Within DFT-PBEsol, monoclinic Hg1 Mg4 Pb1 Se4 Te2 [Cm] (+3% (010) biaxial strain, out-of-plane dimension fixed) is found to have a hole effective mass (harmonic mean over directions) of 0.852 mₑ, a total energy per atom referenced to zero strain of 13.08 meV per atom and an average of the two in-plane principal stresses (tension taken as positive) of 2.218 GPa.

Within DFT-PBEsol, rhombohedral ordered Ga₀.₆Al₀.₄P₀.₈As₀.₂ [R3m] (+1% biaxial strain parallel to (0001)) is found to have a hole effective mass (harmonic mean over directions) of 0.230 mₑ, a total energy per atom referenced to zero strain of 2.246 meV per atom and an average of the two in-plane principal stresses (tension taken as positive) of 1.807 GPa.

Within MGGAC, trigonal Li2 Si1 Te3 [P31m] is found to have a hole effective mass (harmonic mean over directions) of 0.931 mₑ.

triclinic C₁₂H₁₂N₂Te₂ [P1̄] (at 8 GPa) was studied in rVV10, where its hole effective mass (harmonic mean over directions) equals 0.683 mₑ.

tetragonal B4 Bi1 P3 [I4̄2m] was studied in DFT-PBEsol, where its hole effective mass (harmonic mean over directions) equals 0.266 mₑ, its Voigt–Reuss–Hill shear modulus equals 128.3 GPa, its modulus of elasticity (Hill average) equals 296.7 GPa, its C11 equals 279.9 GPa and its C12 equals 73.69 GPa.

Ba2Bi2O7 [C2/m] (-1.2% biaxial strain in the (010) plane) was studied in DFT-r2SCAN (remark: doubtful), where its hole effective mass (harmonic mean over directions) equals 2.159 mₑ.

orthorhombic Al5 In1 P6 [C222] was studied in DFT (LDA), where its hole effective mass (harmonic mean over directions) equals 0.349 mₑ.

rhombohedral Ge1 In1 Te3 [R3̄] was studied in DFT (LDA) (remark: doubtful), where its hole effective mass (harmonic mean over directions) equals 0.317 mₑ.